Calculated properties

When a SnAgNi₂(110) slab in Fm3̄m, No. 225 (4.3 Å film) is calculated with PET-MAD-S 1.6 (machine-learned potential), the surface energy per unit area is 1.15 J m-2.
When the (101̄0) face of zincite (ZnO) (11.4 Å film) is calculated with MACE-MPA-0+D3(BJ) (machine-learned potential), the surface energy per unit area is 1.21 J m-2.
We ran PBE on an α-cristobalite SiO₂(001) slab in P4₁2₁2, No. 92 (6.8 Å film) (remark: doubtful: it includes the strain energy of another functional's geometry) and found that its surface energy per unit area is 1.98 J m-2. In the lab, SiO2 (phase not stated) shows a mean surface energy of 0.3 J/m².
We ran PBEsol on a BiGa(100) slab in P4/nmm, No. 129 (9.3 Å film) (remark: doubtful: it includes the strain energy of another functional's geometry) and found that its surface energy per unit area is 0.53 J m-2.
When a TiO₂(001) slab in Pnma, No. 62 (9.0 Å film) is calculated with TPSS (remark: doubtful: it includes the strain energy of another functional's geometry), the surface energy per unit area is 0.68 J m-2. Measurements on TiO2 (rutile, P42/mnm) find a mean surface energy of 2.2 J/m² (anhydrous surface).
We ran MACE-MPA-0 (machine-learned potential) on a TiLiO₂(110) slab in P4/mmm, No. 123 (8.4 Å film) and found that its surface energy per unit area is 0.44 J m-2.
We ran PBE on an ordered Zr₀.₅Ti₀.₅N(112̄0) slab in R3̄m, No. 166 (7.8 Å film) and found that its surface energy per unit area is 2.56 J m-2.
When an AlBAsSb(112̄0) slab in R3m, No. 160 (7.8 Å film) is calculated with PBE, the surface energy per unit area is 0.13 J m-2.
When the (110) surface of antifluorite K2O in Fm-3m (9.0 Å film) is calculated with r2SCAN+D3(BJ)-ATM, the surface energy per unit area is 0.48 J m-2.
We ran CHGNet 0.3.0 (machine-learned potential) on a TiNi(010) slab in P2₁/m, No. 11 (11.9 Å film) and found that its surface energy per unit area is 1.27 J m-2.
When a zinc blende InN(110) slab (7.1 Å film) is calculated with r2SCAN+D3(BJ) (remark: doubtful: it includes the strain energy of another functional's geometry), the surface energy per unit area is 1.70 J m-2.
We ran r2SCAN on a MoW₂Si₆(010) slab in Fmmm, No. 69 (11.8 Å film) (remark: doubtful: it includes the strain energy of another functional's geometry) and found that its surface energy per unit area is 2.59 J m-2.
When a CoRhFe₂(110) slab in P4/mmm, No. 123 (6.1 Å film) is calculated with PW91 (remark: doubtful: it includes the strain energy of another functional's geometry), the surface energy per unit area is 2.28 J m-2.
When a ζ-Nb₄C₃(112̄0) slab (4.7 Å film) is calculated with PBEsol, the surface energy per unit area is 3.39 J m-2.
When an ordered Ga₀.₅Al₀.₅N(112̄0) slab in R3m, No. 160 (7.8 Å film) is calculated with PET-OMat-S (machine-learned potential), the surface energy per unit area is 2.00 J m-2.
When a D0a Ni₃Mo(100) slab (8.4 Å film) is calculated with PET-OMAD-S (machine-learned potential), the surface energy per unit area is 2.46 J m-2.